crystal & space group & case & theory & remark & result & experiment \\
\hline
orthorhombic ordered Ga0.5Al0.5As & Ima2 & - & MACE-MPA-0 (machine-learned potential) & - & energy difference ΔE with respect to the R3m ordered configuration -0.260 meV atom⁻¹ & - \\
monoclinic ordered Hf0.5Zr0.5O2 & P2_1 & +1.6% biaxial strain in the (100) plane & HSE06@PBE & - & calculated direct gap Eg,dir 5.729 eV & - \\
trigonal ordered Ga0.5Al0.5N & P3m1 & - & PBE & - & calculated direct gap Eg,dir 2.696 eV & - \\
3C-silicon carbide & - & - & B3PW91 & - & calculated electronic band gap 2.80 eV & band gap 2.2 eV (β (cubic, diamond-type)) \\
MgCr3O6 & Cmmm & - & r2SCAN & - & largest single-site spin moment (m_max) 2.820 μB & - \\
tetragonal NiCuAl2 & P4/mmm & +2% biaxial strain in the (001) plane, other dimensions held & PBEsol & - & N(E) within ~0.2 eV of EF 0.256 states/eV per atom & - \\
AlNi & R-3m & - & PBE & - & lowest zone-centre optic mode frequency (negative when imaginary) 191.6 cm-1 & - \\
trigonal GeBi2Ga2Se7 & P-3m1 & - & rVV10 & - & N(E) within ~0.4 eV of EF 0.182 states/eV per atom & - \\
rhombohedral Zr3O & R-3c & - & PBEsol & - & density of states at the Fermi energy 0.401 states/eV per atom & - \\
half-Heusler YNiBi & - & - & PW91 & - & calculated electronic band gap 0.20 eV & - \\
tetragonal Mg2CdZnO4 & P4/mmm & -2% biaxial strain in the (110) plane & PBE & - & strain energy 7.820 meV atom⁻¹; average in-plane stress (tensile positive) -5.880 GPa & - \\
monoclinic Pb2Zn2STe3 & Pm & - & PBE & - & calculated electronic band gap 0.56 eV & - \\
cubic PbSrZr2O6 & Fm-3m & - & MACE-MPA-0 (machine-learned potential) & - & average volume per atom 14.8 Å^3/atom & - \\
trigonal ordered Sc0.5Ga0.5N & P3m1 & on the lattice of InGaN2 & PBE & - & bulk modulus K 119 GPa & - \\
orthorhombic ordered Sn0.5Si0.5O2 & Cmmm & +4.5% shear strain between [001] and [010] & r2SCAN & - & lowest zone-centre optic mode frequency (negative when imaginary) 149.6 cm-1; average electronic part of the relative permittivity 3.747; polarization-averaged long-wavelength refractive index 1.936 & - \\
CuZnO2 & Cm & at 12 GPa & PBEsol & - & lattice constant a 11.75 Å; unit cell dimension b 3.061 Å; unit-cell edge length c 5.384 Å; calculated density 6.267 g/cm3; average nearest-neighbor distance 1.888 Å; mean distance between the copper site and the 4 closest atoms 1.905 Å & - \\
α-Si3N4 & P31c & -1.5% uniaxial strain along [0001] & PBEsol & - & lattice constant a 7.801 Å; unit-cell edge length c 5.550 Å; calculated density 3.186 g/cm3; average nearest-neighbor distance 1.727 Å; shortest Si–neighbor distance in the first coordination shell 1.719 Å; longest Si–X distance (X = first-shell neighbor) 1.746 Å & unstrained Si3N4 (α, P31c): a = 7.76, c = 5.64 Å (powder, X-ray and electron diffraction), density 3.2 g/cm³ (300 K) \\
hexagonal LaPbP & P-6m2 & - & AM05 & - & average volume per atom 26.2 Å^3/atom & - \\
tetragonal tungsten disilicide & I4/mmm & -2.25% uniaxial strain along [100] & PBE & doubtful: differences from other cells or methods may come from unequal k-meshes, smearings or other settings & lowest zone-centre optic mode frequency (negative when imaginary) 261.5 cm-1 & - \\
cubic Ba2BiTaO6 & Fm-3m & +2% uniaxial strain along [001] & PBE & - & calculated density 7.640 g/cm3; average nearest-neighbor distance 2.249 Å; shortest O–neighbor distance in the first coordination shell 1.997 Å; longest O–X distance (X = first-shell neighbor) 2.028 Å; strain averaged over the two transverse directions -0.406 % & - \\
rhombohedral Ta3Ti2C3Si2 & R3m & - & PBEsol & - & lattice constant a 3.081 Å; unit-cell edge length c 47.03 Å; calculated density 9.417 g/cm3; average nearest-neighbor distance 2.253 Å & - \\
CeNi5 & P6/mmm & at 12 GPa, started as P6/mmm & PBEsol & - & lattice constant a 4.709 Å; unit-cell edge length c 3.865 Å; calculated density 9.702 g/cm3; average nearest-neighbor distance 2.418 Å; shortest distance between nickel and a neighbouring atom 2.354 Å & CeNi5 (CaCu5 type, P6/mmm) at ambient pressure: density 8.75 g/cm³ (X-ray density from lattice constants); CeNi5 (D2d, P6/mmm) at ambient pressure: a = 4.87, c = 4.01 Å \\
Ga2AlAs3 & Imm2 & -1% biaxial strain in the (001) plane & LDA & - & lowest zone-centre optic mode frequency (negative when imaginary) 74.82 cm-1 & - \\
Mo3WS8 & Pmm2 & - & vdW-DF-C09 & without LO-TO splitting & highest Γ-point phonon frequency 466 cm-1 & - \\
rhombohedral Y2Ni2BiSb & R3m & - & vdW-DF-cx & - & calculated electronic band gap 0.29 eV & - \\
hexagonal Rb4CuPBr3 & P-6m2 & at 1 GPa & PBEsol & - & magnetic moment per atom 0.02 μ_B/atom & - \\
tetragonal BaFe2As2 & I4/mmm & -1.6% uniaxial strain along [001] & PBEsol & - & lattice constant a 3.920 Å; unit-cell edge length c 12.16 Å; calculated density 7.093 g/cm3; average nearest-neighbor distance 2.497 Å; shortest Ba–neighbor distance in the first coordination shell 3.338 Å; longest Ba–X distance (X = first-shell neighbor) 4.218 Å & unstrained BaFe2As2 (ThCr2Si2 type, I4/mmm): a = 3.962, c = 13.017 Å (298 K) \\
orthorhombic Sc2InGaN4 & Fmmm & - & WC & doubtful: it includes the strain energy of another functional's geometry & energy difference ΔE with respect to the Pmm2 ordered configuration 5.028 meV atom⁻¹ & - \\
HfZrTa2Se8 & P2/m & - & r2SCAN+D3(BJ) & - & shortest Zr–neighbor distance in the first coordination shell 2.668 Å; longest Zr–X distance (X = first-shell neighbor) 2.678 Å & - \\
tetragonal Re2Si & I4/mmm & - & PET-OMAD-S (machine-learned potential) & without LO-TO splitting & highest Γ-point phonon frequency 350 cm-1 & - \\
cubic Eu3Co3Sb4 & I-43d & - & PBE+U & - & largest single-site spin moment (m_max) 6.700 μB & - \\
hexagonal nickel selenide & P6_3/mmc & +1% biaxial strain in the (0001) plane & PET-OMat-S (machine-learned potential) & - & strain energy 1.569 meV atom⁻¹; average in-plane stress (tensile positive) 1.630 GPa & - \\